1. Si(100)-(2×1) fully terminated by H–Si–Si–OH dimers, all oriented the same way along the row, reaction O-H* + O-SiH(NMe2)2* → (O)2SiH(NMe2)* + HNMe2 (later ligand exchange; following O-H* + SiH(NMe2)3 → O-SiH(NMe2)2* + HNMe2; the grafted Si is bonded to one O of the surface), cell area 1.18 nm²: transition-state theory on rev-vdW-DF2//r²SCAN+rVV10 (remark: r2SCAN+rVV10 missed its lab check on barriers; may be largely strain) log10 of the rate constant of crossing the barrier in s⁻¹ (100 °C) 1.1, log10 of the rate constant of crossing the barrier in s⁻¹ (200 °C) 3.6, log10 of the rate constant of crossing the barrier in s⁻¹ (300 °C) 5.3, log10 of the rate constant of crossing the barrier in s⁻¹ (400 °C) 6.4
2. Hf<sub>0.5</sub>Zr<sub>0.5</sub>O<sub>2</sub>:Al (Pca2₁, 12.5% cation-site substitution, 3.12% of O sites vacant for charge balance), ε<sub>xx</sub> = ε<sub>yy</sub> = -2% referred to the polar phase's (001) plane, this phase's own lowest-energy orientation, one SQS realization, Hf<sub>14</sub>Zr<sub>14</sub>Al<sub>4</sub>O<sub>62</sub>: HSE06 on r²SCAN+rVV10 geometries (remark: not checked against measurements) calculated band gap (counting any defect levels) 4.9 eV